Simulation summary

BiSn2Sb3Te8 (Pm, No. 6), two-dimensional structure, 1-layer; r2SCAN+rVV10 (remark: doubtful: it includes the strain energy of another functional's geometry); ΔE_f -0.16 eV/atom
AlSb (Cmcm), neutral Sb-on-Al antisite, 32-atom cell; DFT (PBEsol); mean density of states in a window of roughly ±0.4 eV centred on E_F 0.382 states/eV per atom
Ga3InSe2S2 (P3m1, No. 156), Br replacing Se (site 1 of 2), 12.5% Br doping; r2SCAN0; computed widest band gap in the vicinity of the Fermi level 1.110 eV; computed energy of the lowest unoccupied state relative to the highest occupied state 0.000 eV
SnPb3S4 (Pm-3m); MACE-MPA-0 (machine-learned potential); maximum phonon frequency at Γ (simulation cell) 116.7 cm^-1
orthorhombic SnAg3; PBE+D3(BJ); mean density of states in a window of roughly ±0.2 eV centred on E_F 0.268 states/eV per atom
HgCd3SeTe3 (11-20) (R3m, No. 160), 9.1 Å thin film; DFT (PBEsol); surface energy σ 0.23 J/m2
Al2GaInP4 (Pm, No. 6); DFT (PBEsol); reciprocal of the direction-averaged inverse hole effective mass 0.359 m_0
chromium(II) orthosilicate (Fdd2, No. 43), B replacing Si, 1 out of 4; DFT (PBEsol); total spin moment per cell 1 μ_B; maximum spin magnetic moment on a single atom 3.926 μ_B
NbSi5C6 (P3m1, No. 156); DFT (PBE); lattice constant a 3.134 Å; c 15.74 Å
TiHf2N3 (001) (Immm, No. 71), 4.7 Å thin film; DFT (PBEsol); average nearest-neighbor distance 2.141 Å; film thickness t from the outermost nuclear positions 2.934 Å; shortest interatomic contact 2.139 Å
rock-salt hafnium monocarbide (001) (Fm-3m, No. 225), 4.6 Å thin film; PET-OMAD-S (machine-learned potential); surface energy σ 1.92 J/m2; vs experiment: HfC (phase not stated): mean surface energy 2.13 J/m² (1723 K, multiphase equilibrium)
NaYF4 (R-3m), (11-20) surface, 7.7 Å film; vdW-DF; surface energy σ 0.59 J/m2
AlIn2As3 (Pm, No. 6); PBE+D3 (remark: doubtful: the gap is so narrow that the bands may be inverted); m_e* 0.03 m_0
Ga4Te3Se (P-3m1, No. 164), Sb replacing Te (site 3 of 3), 1 out of 18; MACE-MPA-0+D3(BJ) (machine-learned potential); ΔE_sub 0.85 eV
PtPd (I41/amd), (110) surface, 9.8 Å film; PET-OMAD-S (machine-learned potential); surface energy σ 2.04 J/m2
antifluorite Na2S (Fm-3m), (111) surface, 15.1 Å film; HSE03; computed E_gap 3.14 eV
TaMoC2 (P-6m2), O substituting for C, 1 in 24; DFT (PBE); ΔE_sub -3.47 eV
CoFe3 (P4/mmm), (110) surface, 7.9 Å film; DFT (PBEsol); computed E_gap 0.00 eV
MoN (P31c), neutral Mo vacancy (site 2 of 2), 48-atom cell; DFT-LDA; mean density of states in a window of roughly ±0.4 eV centred on E_F 0.427 states/eV per atom
Al4Ni3 (001) (C2/m, No. 12), 13.7 Å thin film; r2SCAN meta-GGA; E_vac − E_F 4.45 eV
Mo2WNa3O6 (C2/m, No. 12); DFT (PBE); shortest interatomic contact 2.122 Å
BiInNi2 (100) (Pmn2_1, No. 31), 4.0 Å thin film; DFT (PBEsol); E_vac − E_F 4.08 eV
ScAg2Al (Fm-3m), neutral Ag vacancy, 32-atom cell; DFT (PBEsol); mean density of states in a window of roughly ±0.4 eV centred on E_F 0.432 states/eV per atom
yttrium monobromide (P-3m1, No. 164), two-dimensional structure, 1-layer; rVV10; ΔE_f -1.32 eV/atom